compound; space group; case; functional; remark; result
Ag in place of one Ru atom in the top plane of the Ru(10-10) surface; -; -; rev-vdW-DF2; -; "vertical offset of Ag above the highest atoms of the clean substrate 0.37 angstrom; off-center displacement of Ag 0.37 angstrom; minimum Ag–Ru interatomic distance 2.76 angstrom; Bader charge on Ag -0.11 e; maximum atomic displacement d_max in the host 0.07 angstrom"
SiCl3I on Si-terminated RhSi(011) in the MnP structure, indexed with b < a < c; -; -; rev-vdW-DF2; this method missed its lab check on binding energies; "adsorption Gibbs free energy ΔG_ads(T, p) at T = 200 °C and p = 10 Pa, harmonic approximation 0.60 eV; adsorption Gibbs free energy ΔG_ads(T, p) at T = 300 °C and p = 10 Pa, harmonic approximation 0.85 eV; adsorption Gibbs free energy ΔG_ads(T, p) at T = 400 °C and p = 10 Pa, harmonic approximation 1.09 eV"
amorphous SiO2 with 4.1 OH per nm²; -; "reaction O-H* + Mo(cht)(CO)3 → O-Mo(CO)3(cht·H)* (Mo(cht)(CO)3 = tricarbonyl(cycloheptatriene)molybdenum) at a full inhibitor layer of butylphosphonic acid (bound by BuPO3H2 + OH* → PC4H10O3* + H2O; 3.4 per nm²), less one molecule per cell,, 1.45 nm² cell"; ωB97M-V//r2SCAN+rVV10; "not checked against measurements; one patch of a glass that a learned potential made; the slab has a lower form"; "apparent activation energy relative to the separated reactants 0.62 eV; barrier height measured from the adsorbed state 1.40 eV; change in transition-state energy due to the inhibitor (inhibited − uninhibited, most favorable site on each) 0.59 eV; reaction energy from the separated reactants to the adsorbed products 0.32 eV"
surface reaction SiF2I* → SiF2* + I* on the Si-terminated PtSi(011) surface (axes b < a < c); -; -; harmonic transition-state theory on r2SCAN+rVV10//rev-vdW-DF2; the same calculation in rev-vdW-DF2 missed its lab check on barriers; "200 °C forward rate constant, log10(k/s⁻¹) 11.8; 300 °C forward rate constant, log10(k/s⁻¹) 11.9; 400 °C forward rate constant, log10(k/s⁻¹) 12.1; 300 °C reverse rate constant per site at unit coverages, log10(k/s⁻¹) 8.0"
aqueous conversion of [La(C2H4O7P2)(H2O)5]⁻ (distorted dodecahedral, singlet, ligand bound by 3 phosphoryl O, protonated at alcohol O) to [La(C2H4O7P2)(H2O)4]⁻ (pentagonal bipyramidal, singlet, ligand bound by 3 phosphoryl O, protonated at alcohol O); -; "balanced by liquid water; ligand, in any protonation state: 1-hydroxyethane-1,1-diphosphonate"; LC-ωPBE-D3(BJ)/SMD//B3LYP-D4 with no outer waters; not checked against measurements; standard Gibbs energy change at 25 °C -11.8 kJ mol⁻¹
zirconium cobalt boride (ZrCo3B2); No. 191; r²SCAN geometry; r2SCAN + SOC; the lattice has imaginary phonons at 295 K in one or more functionals; "ballistic conductance per unit area across the (0001) plane 1.12 ×10¹⁵ S/m²; ballistic conductance per unit area across the (10-10) plane 0.411 ×10¹⁵ S/m²; ballistic conductance per unit area across the (11-20) plane 0.405 ×10¹⁵ S/m²; ballistic conductance per unit area across the (10-11) plane 0.959 ×10¹⁵ S/m²"
gaseous Si(nPr)F2; -; name: difluoro(propyl)silicon; r2SCAN-D4//ωB97X-D3(BJ); not checked against measurements; "vertical IE 8.52 eV; adiabatic ionization energy 7.21 eV; electron affinity (vertical) 0.71 eV; E(neutral) − E(anion) at the anion's equilibrium geometry 1.97 eV"
an O vacancy in amorphous In-Ga-Zn oxide (In:Ga:Zn = 1:4:1); -; 174-atom sample no. 7; HISS; "a learned potential made the glass; not checked against measurements"; long-range E_m from the lowest-energy site in the +2 charge state 1.74 eV
gaseous Si2Cl6; -; name: hexachlorodisilane (HCDS); binary-encounter-Bethe (BEB) theory on Hartree-Fock orbitals with an ωB97M-V threshold; not checked against measurements; "peak electron-impact total ionization cross section (TICS) 22.2 Å²; electron energy at which the ionization cross section peaks 72 eV"
gas-phase reaction S(NEt2)2 → S(NEt2) + NEt2; -; -; r2SCAN-D4//PBE0-D3(BJ); not checked against measurements; reaction enthalpy for bond cleavage at 298 K 163.8 kJ mol⁻¹
amorphous multicomponent oxide with In, Ga and Zn cations in a mole ratio of 4:2:3; -; "O atom (of a hydroxyl; neighbours Zn at 2.02 Å (which has 4 O), In at 2.29 Å (6 O), Zn at 2.32 Å (5 O); H at 0.970 Å; 0.97 Å from the defect) at interstitial H (charge +1; as a hydroxyl; nearest metals Zn at 2.3 Å, Zn at 2.6 Å, Zn at 2.7 Å, In at 2.8 Å and In at 2.8 Å), broadening = 1 eV, energy calibrated to expt. ZnO peak"; r2SCAN with a full core hole; "such values missed their lab check; a learned potential made the glass"; "O K-edge absorption onset at a cross section of 0.25 Mb 533.13 eV; O K-edge XAS centroid (528–548 eV) 539.18 eV; E_peak (O K-edge XAS, peak 1 of 3) 535.1 eV; O K-edge XAS peak position (peak 2 of 3) 539.7 eV; photon energy at the 3rd of 3 O K-edge absorption maxima 542.5 eV"
amorphous InGaZnO4 generated with a cooling rate of 3 K/ps; -; O atom (bonded to 1 Ga and 3 Zn at 1.81 to 2.09 Å), undefected host, quenched structure no. 2; r²SCAN; "such values missed their lab check; a learned potential made the glass; the sign means little, as η is near 1"; "¹⁷O quadrupolar coupling constant C_Q -3.18 MHz; electric-field-gradient (EFG) asymmetry η 0.99"
pre-reaction complex in the gas-phase reaction of HfCl4 with cyclo[OSiH2OSiH2] to give Hf(OSiH2OSiH2Cl)Cl3; -; "singlet; second reactant: a molecular model of a siloxane ring of two Si; surface modeled: silica"; ωB97X-D3(BJ); -; "ΔS with respect to the free reactants at 298 K and 1 bar -144.5 J/(mol K); Hirshfeld charge of the first reactant fragment -0.14 e"
Pca2₁ ZrO2 with 6.25% Sb on cation sites, compensated by vacancies on 1.56% of O sites; -; 0 GPa, Zr30Sb2O63 quasirandom supercell, single configuration; r²SCAN; not checked against measurements; "a lattice parameter 5.313 angstrom; unit-cell dimension along the b axis 5.082 angstrom; c-axis lattice constant 5.115 angstrom"
monoclinic HfO2; P21/c; F on O's site next to interstitial H, on the O site with 3 Hf neighbours at a mean 2.08 Å, net spin 0 μB at charge +2 and 1 μB at charge +1; r²SCAN; "one charge is never the lowest (negative U); the pair isn't bound at some charges; such energies were too low in their lab check"; vertical excitation energy from the defect level to the CBM, initial charge state +1 0.88 eV
hexagonal La2O3; No. 164; Y dopant on a La site, most stable configuration of each charge state; HSEsol; not checked against measurements; "Ω_rel at q = 0 -6.9 Å^3; biaxial strain coefficient of the formation energy, (001) plane, tensile strain positive, charge state q = 0 76 meV/%; ∂E_form/∂ε for [100] uniaxial loading with free lateral relaxation, tensile strain positive, charge 0 15 meV/%"
production of OH⁻ plus MoF by dissociative attachment of a free electron to vapor-phase MoF(OH); -; -; B2GP-PLYP-D3(BJ)//ωB97X-D3(BJ); not checked against measurements; thermodynamic threshold energy at 0 K 2.50 eV
elementary step MoCl* → Mo* + Cl* over the silicon-terminated (112) facet of tetragonal MoSi2 with oxygen preadsorbed at 12.1 atoms nm⁻²; -; supercell area of 1.24 nm²; harmonic transition-state theory on r2SCAN+rVV10//rev-vdW-DF2; "the same calculation in rev-vdW-DF2 missed its lab check on clean surfaces' barriers; the surface itself rearranges; the layer rearranges into a higher form than its reference, and a lower one may exist; an adsorbed atom has sunk below the surface; the layer has a lower arrangement that the search missed; the saddle has no imaginary mode on a rigid slab; may include a further rebuilding of the surface"; "200 °C forward rate constant, log10(k/s⁻¹) 11.4; 300 °C forward rate constant, log10(k/s⁻¹) 11.6; 400 °C forward rate constant, log10(k/s⁻¹) 11.7; 300 °C reverse rate constant per site at unit coverages, log10(k/s⁻¹) 1.9"
Cu2O(100) with 5.6 bridging OH per nm² (a model of copper's native oxide); -; reaction MoCp2H2 → MoH(C5H5)2* + H* (MoCp2H2 = bis(cyclopentadienyl)dihydridomolybdenum), 1.43 nm² cell; HSE06-D3(BJ)//r2SCAN+rVV10; not checked against measurements; annealed-surface reaction energy, separated reactants to adsorbed products -0.79 eV
gas-phase reaction Sn(iPr-amd)2 + H2O → Sn(OH)(iPr-amd) + HiPr-amd; -; iPr-amd: N,N'-diisopropylacetamidinato; transition-state theory on PBE0-D3(BJ)//ωB97M-V; "not checked against measurements; the saddle lies below the separated products; the reactants first form a complex; the barrier from the reactants' complex may be much higher"; "base-10 logarithm of the per-molecule reaction rate in s⁻¹ at 200 °C and p(co-reactant) = 100 Pa 2.4; base-10 logarithm of the per-molecule reaction rate in s⁻¹ at 300 °C and p(co-reactant) = 100 Pa 2.3; base-10 logarithm of the per-molecule reaction rate in s⁻¹ at 400 °C and p(co-reactant) = 100 Pa 2.2"
beta-Ga2O3; No. 12; vacant O lattice site, fourfold-coordinated O site, neutral, defect concentration 1×10²⁰ cm⁻³, directionally averaged; r2SCAN + T-matrix and Boltzmann transport; "this method missed its lab check; a lower structure may have been missed; this charge state may not be the stable one"; "lattice thermal conductivity κ_L at 300 K for a boundary mean free path of 20 nm 5.37 W/(m·K); lattice thermal conductivity κ_L at 300 K for a boundary mean free path of 100 nm 8.28 W/(m·K); lattice thermal conductivity κ_L at 300 K for a boundary mean free path of 1000 nm 12.3 W/(m·K)"
the reaction SiHF3* → SiF3* + H* on Si-terminated CoSi2(111); -; -; RPBE//rev-vdW-DF2; not checked against measurements; ΔE_r (each adsorbed species calculated separately) -0.68 eV
H interstitial near the Al2O3/4H-SiC(0001) interface; -; 2.5 Å into the 4H-SiC from interface 1, the Si face, (0001), of 4H-SiC against Al2O3, bonded to 1 C + 1 Si at charge +1, bonded to 3 Si at charge -1, Fermi level at the VBM of 4H-SiC, against H2 molecules; HISS; "one site in one model; its depth differs with its charge; not checked against measurements"; formation energy of the +1 charge state -0.07 eV
gas-phase ion-pair formation e⁻ + SH(OEt) → S(OEt)⁺ + H⁻ + e⁻; -; -; ωB97M-V//ωB97X-D3(BJ); not checked against measurements; thermodynamic threshold energy at 0 K 11.15 eV
CH2CHCHCH2 + O → CH2CHCCH2 + OH reaction with all species adsorbed on Ir(111); -; -; r2SCAN+rVV10//rev-vdW-DF2; "the same calculation in rev-vdW-DF2 missed its lab check; a lower path, on which other bonds change too, may exist"; E_a relative to separately adsorbed reactants 1.67 eV
V_O + 2 H near the a-SiO2/a-InGaZnO4 interface; -; within non-crystalline InGaZnO4, 0.8 Å from interface no. 1; HSE; "one site in one model; the passivant doesn't stay bonded at the defect"; net spin magnetic moment in charge state +2 0.00 μB
beta-Si3N4; P63/m; N on Si's site, net spin 1 μB at charge +2 and 0 μB at charge +1; HSE; "a lower electronic state was found; one vibration describes it poorly; such barriers missed their lab check, and real ones can be far lower"; classical barrier for hole capture at charge state +1 (configuration-coordinate diagram) 0.55 eV
InF3 surface with (01-12) orientation; -; "top In atom (originally bonded to 6 F) carrying 2 Me2amd (the surface has 2 F fewer; Me2amd = N,N'-dimethylacetamidinate), 1.17 nm² supercell"; r2SCAN+rVV10; a state may be metastable; "Bader charge of the In atom 2.05 e; sum of the Bader charges of the ligands -0.83 e; outward relaxation of the In atom 0.31 angstrom; minimum In-surface bond length 2.11 angstrom; number of remaining In–surface bonds 4"
aqueous-phase oxidation of Si(OH)3-SnH3 (a model cluster for SiGeSn) with H2O2 at the Si-Sn bond; -; multistep oxidation in 1 M etchant with 3 extra explicit solvent waters; ωB97M-V/C-PCM//B3LYP-D4; this method missed its lab check; "relative Gibbs energy of the pre-reactive complex (25 °C, separated reactants as zero) 19.1 kJ mol⁻¹; Gibbs free energy of the first intermediate (adduct) relative to the separated reactants at 25 °C 56.3 kJ mol⁻¹; G_rel of transition state 2 (H transfer and Si–Sn bond rupture, 25 °C, zero at the isolated reactants) 70.8 kJ mol⁻¹; ΔG of the second intermediate vs. separated reactants (bond broken, new group bound to the center, 25 °C) 42.8 kJ mol⁻¹; Gibbs energy of the third transition state relative to the separated reactants (Sn-O forms, O-O breaks and H transfer, 25 °C) 78.7 kJ/mol; Gibbs free energy of the product complex relative to the separated reactants at 25 °C -448.7 kJ mol⁻¹"
β-ZrF4(100) with one added ZrF4 unit; -; ligand transfer F* + SiHCl(CH3)2 → Cl* + SiHF(CH3)2, which hands Cl to the added Zr atom (originally bonded to 6 F), 1.54 nm² cell; r2SCAN+rVV10; -; bond length of the newly formed Cl–Zr bond in the product state 2.33 angstrom
the reaction Al(CH3CH(CH2)CH3)2(Me-amd)* → Al(CH3CH(CH2)CH3)2* + Me-amd* on Al/Co-terminated CoAl(110); -; Me-amd: N,N'-dimethylacetamidinate; rev-vdW-DF2; -; "length of the breaking Al-N bond in the transition state 2.71 angstrom; magnitude of the imaginary vibrational wavenumber at the saddle point, slab kept rigid 47 1/cm; Bader charge on the adsorbate in the transition state (net) -0.26 e; zero-point energy contribution to the forward activation barrier 0.00 eV"
outward migration of hydrogen at Cu(110); -; 1.8 H nm⁻², initial state: lowest-energy site 2.15–4.3 Å deep, final state: lowest-energy site ≤ 2.15 Å deep; RPBE on rescaled rev-vdW-DF2 geometries; -; overall activation barrier E_a (not ZPE-corrected) 0.30 eV